Calculated properties

## RbKLiAs (P2₁/m, #11)
MACE-MPA-0 (machine-learned potential) results
frequency of the lowest Γ-point optical mode (negative values denote imaginary frequencies): 50.93 1/cm

## SnPtSSe₃ (P3m1, #156)
r²SCAN+D3(BJ) results
frequency of the lowest Γ-point optical mode (negative values denote imaginary frequencies): 24.75 1/cm

## scheelite zirconium germanate, +1.6% (100) biaxial strain
rigid-ion Morse (force field) results
frequency of the lowest Γ-point optical mode (negative values denote imaginary frequencies): 153.7 1/cm

## WCuPtNi (I-4m2, #119)
PBEsol results
frequency of the lowest Γ-point optical mode (negative values denote imaginary frequencies): 131.2 1/cm
phonon resistivity ρ_ph perpendicular to c at room temperature: 23.40 μΩ·cm
phonon-limited resistivity along the c axis at room temperature: 101.2 μΩ·cm
electron-phonon interaction constant lambda: 0.360
300 K electron mean free path: 3.901 nm

## chalcopyrite CdSnSb₂
PET-OMAD-S (machine-learned potential) results
frequency of the lowest Γ-point optical mode (negative values denote imaginary frequencies): 44.32 1/cm

## HfTiSi2O8 (C222), -0.75% uniaxial strain along [010]
r2SCAN results
frequency of the lowest Γ-point optical mode (negative values denote imaginary frequencies): 123.5 1/cm
lattice thermal conductivity at room temperature, averaged over x, y and z: 5.823 W/mK
average lattice thermal conductivity of the isotopically pure crystal at room temperature: 5.832 W/mK

## NaTbO2 (I41/amd), +1% biaxial strain in the (001) plane, other dimensions held
PBEsol results
frequency of the lowest Γ-point optical mode (negative values denote imaginary frequencies): 81.51 1/cm

## Mn₄Zn₃GaPb₄ (Amm2, #38)
PBEsol results
remark: not the ground state
frequency of the lowest Γ-point optical mode (negative values denote imaginary frequencies): 45.23 1/cm

## MgAlGaSnAs₄ (I-4, #82), under 3 GPa
MACE-MPA-0 (machine-learned potential) results
frequency of the lowest Γ-point optical mode (negative values denote imaginary frequencies): 67.05 1/cm

## CdZnAl₄O₈ (R3m, #160)
PBEsol results
frequency of the lowest Γ-point optical mode (negative values denote imaginary frequencies): 126.2 1/cm
average electronic part of the relative permittivity: 3.713
lattice thermal conductivity at room temperature, averaged over x, y and z: 5.840 W/mK
lattice thermal conductivity perpendicular to the c axis at room temperature: 5.837 W/mK
lattice contribution to the c-axis thermal conductivity at room temperature: 5.848 W/mK
average lattice thermal conductivity of the isotopically pure crystal at room temperature: 5.897 W/mK

## TaRhPdAg (Pmmm)
HSE06 results
frequency of the lowest Γ-point optical mode (negative values denote imaginary frequencies): 78.93 1/cm

## VRh (P2/m, #10)
PET-OMat-S (machine-learned potential) results
frequency of the lowest Γ-point optical mode (negative values denote imaginary frequencies): 112.0 1/cm

## Mo₂Mn₃Si (R-3m, #166), in the unit cell of Nb₂Mn₃Si
r2SCAN results
frequency of the lowest Γ-point optical mode (negative values denote imaginary frequencies): 130.9 1/cm

## NaAsSe₃ (C2/m, #12)
PBEsol results
frequency of the lowest Γ-point optical mode (negative values denote imaginary frequencies): 24.75 1/cm

## B1 indium nitride, [110], [001] shear strain component = +2.25%
GFN1-xTB (tight binding) results
frequency of the lowest Γ-point optical mode (negative values denote imaginary frequencies): 254.1 1/cm

## TaCu₂In (Fm-3m, #225), +3% (110) biaxial strain
HSE06 results
frequency of the lowest Γ-point optical mode (negative values denote imaginary frequencies): 114.1 1/cm

## V₄GaPb (P4/mmm, #123)
SevenNet-l3i5 (machine-learned potential) results
frequency of the lowest Γ-point optical mode (negative values denote imaginary frequencies): 73.68 1/cm

## ScRh₂NiB (P4/mmm, #123), +3% biaxial strain parallel to (110), zero out-of-plane strain
PBEsol results
frequency of the lowest Γ-point optical mode (negative values denote imaginary frequencies): 94.89 1/cm

## Ag₂Cu₂TiSe₄ (I-42m, #121), in the unit cell of Ag₂Cu₂TiS₄
r2SCAN results
frequency of the lowest Γ-point optical mode (negative values denote imaginary frequencies): 22.94 1/cm

## K₂CuI (Cmcm, #63)
SG4 results
frequency of the lowest Γ-point optical mode (negative values denote imaginary frequencies): 18.51 1/cm

## PdCu₂ (C2/m, #12), +1.2% strain applied along the [100] axis
r2SCAN results
frequency of the lowest Γ-point optical mode (negative values denote imaginary frequencies): 106.0 1/cm

## CdZnO₂ (C222, #21)
r2SCAN results
frequency of the lowest Γ-point optical mode (negative values denote imaginary frequencies): 73.11 1/cm

## NaLiSn₂F₆ (R3, #146)
r2SCAN results
remark: doubtful
frequency of the lowest Γ-point optical mode (negative values denote imaginary frequencies): 34.51 1/cm
average electronic part of the relative permittivity: 2.629
long-wavelength index of refraction (isotropic average): 1.621
optical birefringence (extraordinary minus ordinary): -0.014

## BeCu₂SnTe₄ (I-4, #82), -0.8% strain applied along the [100] axis
PBEsol results
frequency of the lowest Γ-point optical mode (negative values denote imaginary frequencies): 55.44 1/cm

## CaMgGe (P6₃/mmc, #194)
HSE06 results
frequency of the lowest Γ-point optical mode (negative values denote imaginary frequencies): -79.76 1/cm

## Ge3SeTe2 (P3m1), -1.2% biaxial strain in the (0001) plane
HSE06 results
frequency of the lowest Γ-point optical mode (negative values denote imaginary frequencies): 52.44 1/cm

## CsLiPtF₆ (P312, #149)
PBEsol results
frequency of the lowest Γ-point optical mode (negative values denote imaginary frequencies): 45.84 1/cm

## Be₂CdZnO₄ (P3m1, #156)
r²SCAN+D3(BJ)-ATM results
frequency of the lowest Γ-point optical mode (negative values denote imaginary frequencies): 34.81 1/cm

## NaSiH (P2₁/m, #11)
AM05 results
frequency of the lowest Γ-point optical mode (negative values denote imaginary frequencies): 127.0 1/cm

## CsNaCdS₂ (I-4m2, #119)
PBEsol results
frequency of the lowest Γ-point optical mode (negative values denote imaginary frequencies): 40.81 1/cm
average electronic part of the relative permittivity: 4.773
long-wavelength index of refraction (isotropic average): 2.185

## YScIn₂N₄ (I4/mmm, #139), under 8 GPa
HSE06 results
frequency of the lowest Γ-point optical mode (negative values denote imaginary frequencies): 138.1 1/cm

## Ga₅P₄As (R3m, #160)
r2SCAN results
frequency of the lowest Γ-point optical mode (negative values denote imaginary frequencies): 54.51 1/cm
lattice thermal conductivity at room temperature, averaged over x, y and z: 45.79 W/mK
lattice thermal conductivity perpendicular to the c axis at room temperature: 51.40 W/mK
average lattice thermal conductivity of the isotopically pure crystal at room temperature: 47.92 W/mK